formula; system; method; remark; IR intensity per cell summed over both in-plane directions [km/mol]
(101) surface of α-cristobalite SiO2 with 4.9 Q³ silanols/nm²; band of the umbrella of SiH3 bonded to O (one mode per cell) at the reacting site after the step O-H* + SiH3(NiPr2) → O-SiH3* + HNiPr2, 1.6 nm² per periodic cell; PBEsol; "not checked against measurements; the product may have lower forms; rough, from few k-points"; 29